First-principles data

r2SCAN run on Ag2Te2Se in C2/m finished: electronic density of states near the Fermi level (within about 0.2 eV) = 0.524 states/eV per atom
PBEsol run on ErAsO4 in I4_1/a finished: D_calc = 7.436 g/cm³, mean nearest-neighbor separation = 1.811 angstrom, a = 4.975 angstrom, unit cell dimension c = 11.05 angstrom, Er-site bond length averaged over the 8 nearest neighbours = 2.338 angstrom
HSE06 run on Au2GaPb2 in Cmc2_1, uniaxially strained by -2.25% along [100], zero transverse strain finished: electronic density of states near the Fermi level (within about 0.2 eV) = 0.248 states/eV per atom
HSE06+D3(BJ) run on C8H8BrNO2 in P2_1, shear strain of +4.5% between the [100] and [010] directions finished: calculated minimum direct band gap = 3.582 eV
PBEsol run on Ba2Mg4AlSn3 in P-4m2 finished: electronic density of states near the Fermi level (within about 0.2 eV) = 0.344 states/eV per atom
HSE06 run on LuVNO in P4/mmm finished: largest on-site spin moment = 2.511 Bohr magnetons
PET-MAD-S 1.6 (machine-learned potential) run on Hg8S3Se4Te in P4/mmm finished: Hill-averaged shear modulus GH = 17.71 GPa, E_VRH = 48.14 GPa, elastic modulus C11 = 82.96 GPa, elastic modulus C12 = 41.52 GPa, elastic modulus C13 = 46.65 GPa, elastic modulus C33 = 78.58 GPa
HSE06 run on LaSeH in P-6m2, same cell size and shape as LuSeH finished: lowest photon energy hν with α ≥ 10 μm⁻¹ = 3.956 eV, reflectance R at λ = 589 nm = 23.84 %, 589 nm refractive index = 2.909, imaginary part of the refractive index at 589 nm = 0.000, 193 nm refractive index = 3.114, imaginary part of the refractive index at 193 nm = 2.123
rev-vdW-DF2 run on AsSb2Te4 in R-3m finished: ΔEf = -0.03 eV/atom
r2SCAN run on Ti5Ag3Ga2 in P3m1 finished: electronic density of states near the Fermi level (within about 0.2 eV) = 0.581 states/eV per atom, spin polarisation in the vicinity of the Fermi level = -5.15 %, largest on-site spin moment = 0.595 Bohr magnetons
r2SCAN run on layered LiNiO2 in R-3m, pressure: 4 GPa finished: net spin moment = 0.25 μB/atom
r2SCAN run on Ba2Al2O5 in P4/mmm, pressure: 10 GPa finished: volume = 12.5 Å^3/atom
r2SCAN run on RaAg2SiS4 in I222 finished: electron effective mass = 0.28 m0
HSE06 run on MgAlInSiO6 in R3 finished: electron effective mass = 0.37 m0
r2SCAN run on MnFeCo2Pt6 in P21/m (remark: not the ground state) finished: electronic density of states near the Fermi level (within about 0.4 eV) = 0.625 states/eV per atom, spin polarisation in the vicinity of the Fermi level = -31.45 %, largest on-site spin moment = 4.077 Bohr magnetons
WC run on CuMnO2 in P-1 finished: net spin moment = 0.00 μB/atom
revTPSS run on V3SnO8 in P2 finished: net spin moment = 0.25 μB/atom
vdW-DF run on Na5H4F in R-3m finished: directional harmonic mean hole mass ⟨1/mh*⟩⁻¹ = 2.458 m0
r2SCAN run on BaSrY2O5 in P-1, under biaxial strain of -1.5% in the (001) plane finished: distance from Y to its farthest first-shell neighbor = 2.417 angstrom, out-of-plane strain ε⊥ for the (001) orientation = 1.497 %
BEEF-vdW run on Sr3Zn3SeTeS4 in C2 finished: directional harmonic mean hole mass ⟨1/mh*⟩⁻¹ = 0.610 m0
r2SCAN run on Rh2In2Sn in P-3m1 finished: a = 4.456 angstrom, unit cell dimension c = 5.559 angstrom, D_calc = 9.628 g/cm³, mean nearest-neighbor separation = 2.719 angstrom
HSE06 run on TiNiAl6 in C2/m, ordered, space group C2/m, 83% unlike pairs (remark: doubtful: it includes the strain energy of another functional's geometry) finished: ΔEf = -0.30 eV/atom
r2SCAN run on MgHf3N4 in I4/mmm, +2.25% uniaxial strain along [001], other dimensions held (remark: doubtful) finished: strain energy Es = 8.051 meV atom⁻¹
PET-OMat-S (machine-learned potential) run on Ba3Al2GeSi in C2/c finished: volume = 32.1 Å^3/atom
r2SCAN run on cubic Ag3PO4, under biaxial strain of +0.75% in the (001) plane finished: calculated minimum direct band gap = 0.671 eV
AM05 run on TaRuCoCu in Pmmm finished: electronic density of states near the Fermi level (within about 0.2 eV) = 0.840 states/eV per atom, mean Fermi speed = 2.438 10⁵ m/s, spin polarisation in the vicinity of the Fermi level = -47.74 %, largest on-site spin moment = 0.492 Bohr magnetons
PET-OMat-S (machine-learned potential) run on Co2Ag2Cu3 in R3m finished: bulk modulus B = 132 GPa
HSE06@PBE run on As4S3Te3, two-dimensional (2D) nanosheet, +1.5% equibiaxial in-plane strain finished: calculated energy gap = 1.27 eV
PET-MAD-S 1.6 (machine-learned potential) run on Pb2Zn4SSe5 in Cm finished: volume = 26.4 Å^3/atom
HLE16 run on RbHg2ScTe4 in I222, shear strain of +0.75% between the [010] and [100] directions finished: directional harmonic mean hole mass ⟨1/mh*⟩⁻¹ = 2.529 m0
MACE-MPA-0 (machine-learned potential) run on Lu4AlSiNO8 in P2_1/c finished: volume = 12.9 Å^3/atom
OFR2 run on LiMoPO in Pmma, +1.2% biaxial strain in the (100) plane finished: volume = 14.4 Å^3/atom